Simulation summary

formula	symmetry	theory	result
Y2Al3Si2	C2/m	r2SCAN	rms atomic displacement of yttrium per Cartesian direction at 0 K 0.036 angstrom; rms atomic displacement of aluminum per Cartesian direction at 0 K 0.056 angstrom; rms atomic displacement of silicon per Cartesian direction at 0 K 0.049 angstrom
sodalite-type Li4Ga3Si3O12Cl	-	r2SCAN	rms atomic displacement of lithium per Cartesian direction at 0 K 0.087 angstrom; rms atomic displacement of gallium per Cartesian direction at 0 K 0.039 angstrom; rms atomic displacement of silicon per Cartesian direction at 0 K 0.042 angstrom; rms atomic displacement of oxygen per Cartesian direction at 0 K 0.057 angstrom; rms atomic displacement of chlorine per Cartesian direction at 0 K 0.066 angstrom
Y2TeO6	P212121	r2SCAN	rms atomic displacement of yttrium per Cartesian direction at 0 K 0.035 angstrom; rms atomic displacement of tellurium per Cartesian direction at 0 K 0.028 angstrom; rms atomic displacement of oxygen per Cartesian direction at 0 K 0.056 angstrom
SrPtSb	P-6m2	r²SCAN+rVV10	rms atomic displacement of strontium per Cartesian direction at 0 K 0.046 angstrom; rms atomic displacement of platinum per Cartesian direction at 0 K 0.036 angstrom; rms atomic displacement of antimony per Cartesian direction at 0 K 0.039 angstrom
Ba3GeS5	I4/mcm	r²SCAN+rVV10	rms atomic displacement of barium per Cartesian direction at 0 K 0.041 angstrom; rms atomic displacement of germanium per Cartesian direction at 0 K 0.040 angstrom; rms atomic displacement of sulfur per Cartesian direction at 0 K 0.060 angstrom
CdP4	P21/c	r2SCAN	rms atomic displacement of cadmium per Cartesian direction at 0 K 0.052 angstrom; rms atomic displacement of phosphorus per Cartesian direction at 0 K 0.050 angstrom
UO2(H2PO2)2·H2O	P21/c	r²SCAN+rVV10	rms atomic displacement of uranium per Cartesian direction at 0 K 0.035 angstrom; rms atomic displacement of hydrogen per Cartesian direction at 0 K 0.148 angstrom; rms atomic displacement of phosphorus per Cartesian direction at 0 K 0.058 angstrom; rms atomic displacement of oxygen per Cartesian direction at 0 K 0.073 angstrom
BaPt4As6	C2/c	r2SCAN	rms atomic displacement of barium per Cartesian direction at 0 K 0.039 angstrom; rms atomic displacement of platinum per Cartesian direction at 0 K 0.029 angstrom; rms atomic displacement of arsenic per Cartesian direction at 0 K 0.035 angstrom
InBS2	R-3m	r2SCAN	rms atomic displacement of indium per Cartesian direction at 0 K 0.058 angstrom; rms atomic displacement of boron per Cartesian direction at 0 K 0.061 angstrom; rms atomic displacement of sulfur per Cartesian direction at 0 K 0.054 angstrom
KAuSe2	P4/mbm	r²SCAN+rVV10	rms atomic displacement of potassium per Cartesian direction at 0 K 0.066 angstrom; rms atomic displacement of gold per Cartesian direction at 0 K 0.036 angstrom; rms atomic displacement of selenium per Cartesian direction at 0 K 0.045 angstrom
Ca2MnTiO6	P21/c	r²SCAN+U	rms atomic displacement of calcium per Cartesian direction at 0 K 0.048 angstrom; rms atomic displacement of manganese per Cartesian direction at 0 K 0.033 angstrom; rms atomic displacement of titanium per Cartesian direction at 0 K 0.038 angstrom; rms atomic displacement of oxygen per Cartesian direction at 0 K 0.055 angstrom
Mn2VSe6	C2/m	r²SCAN+rVV10	rms atomic displacement of manganese per Cartesian direction at 0 K 0.044 angstrom; rms atomic displacement of vanadium per Cartesian direction at 0 K 0.051 angstrom; rms atomic displacement of selenium per Cartesian direction at 0 K 0.043 angstrom
GeVO4	I41md	r²SCAN+U	rms atomic displacement of germanium per Cartesian direction at 0 K 0.033 angstrom; rms atomic displacement of vanadium per Cartesian direction at 0 K 0.037 angstrom; rms atomic displacement of oxygen per Cartesian direction at 0 K 0.050 angstrom
Dy2Be2GeO7	P-421m	r2SCAN	rms atomic displacement of dysprosium per Cartesian direction at 0 K 0.030 angstrom; rms atomic displacement of beryllium per Cartesian direction at 0 K 0.057 angstrom; rms atomic displacement of germanium per Cartesian direction at 0 K 0.033 angstrom; rms atomic displacement of oxygen per Cartesian direction at 0 K 0.053 angstrom
beta-Zr2N2S	-	r2SCAN	rms atomic displacement of zirconium per Cartesian direction at 0 K 0.032 angstrom; rms atomic displacement of nitrogen per Cartesian direction at 0 K 0.051 angstrom; rms atomic displacement of sulfur per Cartesian direction at 0 K 0.047 angstrom
BaCuV2O7	Pnma	r2SCAN	rms atomic displacement of barium per Cartesian direction at 0 K 0.038 angstrom; rms atomic displacement of copper per Cartesian direction at 0 K 0.041 angstrom; rms atomic displacement of vanadium per Cartesian direction at 0 K 0.039 angstrom; rms atomic displacement of oxygen per Cartesian direction at 0 K 0.064 angstrom
ScAlIrO6	P-31c	r2SCAN	rms atomic displacement of scandium per Cartesian direction at 0 K 0.042 angstrom; rms atomic displacement of aluminum per Cartesian direction at 0 K 0.044 angstrom; rms atomic displacement of iridium per Cartesian direction at 0 K 0.025 angstrom; rms atomic displacement of oxygen per Cartesian direction at 0 K 0.052 angstrom
Na2CuF4	P21/c	r2SCAN	rms atomic displacement of sodium per Cartesian direction at 0 K 0.065 angstrom; rms atomic displacement of copper per Cartesian direction at 0 K 0.044 angstrom; rms atomic displacement of fluorine per Cartesian direction at 0 K 0.064 angstrom
beta-PrZnPO	R-3m	r2SCAN	rms atomic displacement of praseodymium per Cartesian direction at 0 K 0.032 angstrom; rms atomic displacement of zinc per Cartesian direction at 0 K 0.046 angstrom; rms atomic displacement of phosphorus per Cartesian direction at 0 K 0.048 angstrom; rms atomic displacement of oxygen per Cartesian direction at 0 K 0.056 angstrom
Nb3Ir	Pm-3n	r2SCAN	rms atomic displacement of niobium per Cartesian direction at 0 K 0.033 angstrom; rms atomic displacement of iridium per Cartesian direction at 0 K 0.029 angstrom
TmRuSi	Pnma	r2SCAN	rms atomic displacement of thulium per Cartesian direction at 0 K 0.032 angstrom; rms atomic displacement of ruthenium per Cartesian direction at 0 K 0.034 angstrom; rms atomic displacement of silicon per Cartesian direction at 0 K 0.047 angstrom
KCaBe2(BO3)2F	P-31c	r2SCAN	rms atomic displacement of potassium per Cartesian direction at 0 K 0.055 angstrom; rms atomic displacement of calcium per Cartesian direction at 0 K 0.048 angstrom; rms atomic displacement of beryllium per Cartesian direction at 0 K 0.060 angstrom; rms atomic displacement of boron per Cartesian direction at 0 K 0.052 angstrom; rms atomic displacement of oxygen per Cartesian direction at 0 K 0.057 angstrom; rms atomic displacement of fluorine per Cartesian direction at 0 K 0.064 angstrom
Th2N2S	P-3m1	r2SCAN	rms atomic displacement of thorium per Cartesian direction at 0 K 0.026 angstrom; rms atomic displacement of nitrogen per Cartesian direction at 0 K 0.055 angstrom; rms atomic displacement of sulfur per Cartesian direction at 0 K 0.051 angstrom
BaPr2CuO5	P4/mbm	r2SCAN	rms atomic displacement of barium per Cartesian direction at 0 K 0.039 angstrom; rms atomic displacement of praseodymium per Cartesian direction at 0 K 0.031 angstrom; rms atomic displacement of copper per Cartesian direction at 0 K 0.038 angstrom; rms atomic displacement of oxygen per Cartesian direction at 0 K 0.061 angstrom